According to r2SCAN+rVV10, an O-on-Se substitution (O(Se)) in orthorhombic diantimony triselenide (No. 62) (Wyckoff position 4c, coordinated by 3 Sb at an average distance of 2.76 Å) has an O–Sb nearest-neighbour bond length for charge 0 of 2.04 Å and an O dopant offset from the lattice site at q = 0 of 0.74 Å.